Computed values

With DD-RSH-CAM, we obtain for NaCl-type LiH a calculated smallest vertical gap relative to the band gap Eg, both from DD-RSH-CAM of 0.00 eV.

Calculations on SrCuSb [#194] with DFT-r2SCAN yield a volume per atom of 26.1 Å³ per atom.